crystal	symmetry	case	functional	remark	result
As2 S1 Sc6 (310)	#12	terminated by As over Sc	DFT-r2SCAN	-	mean of the two principal surface stresses (tension positive) 1.1 N/m
HgZn3Te4	Pmn21	interstitial H	r2SCAN+rVV10 with HSE06 band edges	-	no-phonon line energy for hole trapping by the defect in charge state 0 1.29 eV; E$_{rel}$ (h⁺ capture at q = 0) 0.63 eV; ⟨ħω⟩ (h⁺ capture, initial q = 0) 137 meV; classical energy barrier for hole capture by multiphonon emission at charge 0 0.18 eV
ordered zincblende SiGe	-	He$_\text{i}$ diffusion, neutral charge state	DFT-r2SCAN	-	E$_m$ (3D) 0.72 eV
Nd1 O6 Sr2 Ta1	#14	substitutional Mg on the Nd site	r2SCAN with HSE06 band edges	-	non-4f unpaired-electron count for net charge +1 0.00; non-4f unpaired-electron count for net charge 0 1; non-4f unpaired-electron count for net charge -1 0.00
O8 Sc1 Se2 V1	#14	substitutional Mg on the Sc site	DD-RSH-CAM	further charges may be stable	transition level ε(0/-1) measured from the VBM 1.60 eV; transition level ε(0/-1) measured down from the CBM 4.15 eV
Cu2HgSiS4	Pmn21	Cu migration by the vacancy mechanism, charge: 1, path: the easiest that leads in all three directions	r2SCAN on a learned potential's paths	-	E$_m$ (3D) 0.93 eV
alpha-Mg2V2O7	P21/c	N on O's site, site 4e at 0.17 0.13 0.96	r2SCAN with HSE06 band edges	further charges may be stable	transition level ε(+3/+2) measured from the VBM 0.29 eV; transition level ε(+3/+2) measured down from the CBM 4.50 eV; transition level ε(0/-1) measured from the VBM 2.54 eV; transition level ε(0/-1) measured down from the CBM 2.25 eV
As2 Ba1 O8 Sn1 (11$\bar{2}$)	#12	terminated by O over O and O	DFT-r2SCAN	-	O surface-atom displacement along the outward normal, referenced to the slab center -0.20 Å
Cu2 Ge1 S2 Te1 (110)	#44	terminated by a half-occupied layer of Te over Cu, from the bulk band edges	DFT-HSE06	-	ionization potential 5.7 eV
Br3 Cd1 Cs1	#194	Cd-on-Cs antisite, in the growth that favours it most	r2SCAN+rVV10 with HSE06 band edges	-	formation energy (charge +1, Fermi level at VBM) -0.67 eV; formation energy (charge 0, Fermi level at VBM) 1.65 eV; formation energy (charge -1, Fermi level at VBM) 4.20 eV
hexagonal La2O3	P-3m1	Ge on La's site next to Hf on La's site	DFT-HSE06	the host may rearrange around Ge_La–Hf_La(-2); shallow levels aren't counted	most negative thermodynamically stable charge state -2 e
N6 Sr1 (011)	#70	terminated by N over N, N and Sr, from the bulk band edges	DFT-HSE06	-	ionization potential 7.2 eV